Task: estimate the r²SCAN+SOC result for MgPd8 (100) (I4/mmm) (t_film = 8.2 Å).
Answer: calculated E_gap 0.00 eV

Q: What does DD-RSH-CAM give for substitutional gallium on the tin site (GaSn) (site 1 of 2) in Sn2PtS3Se3 (P3m1) (12.5% Ga doping)?
A: The calculated HOMO-LUMO energy gap ΔE_HL is 0.000 eV.